{"compound": "NbAs", "space_group": "I41md", "system": "Nb 3d5/2 core level", "method": "HSE06", "remark": "The crystal has few states at the Fermi level, so the lifted electron may raise that level in the supercell, and the energy with it. In r2SCAN such crystals' lines lay up to 0.8 eV above those with the electron taken out", "BE relative to EF [eV]": 202.32}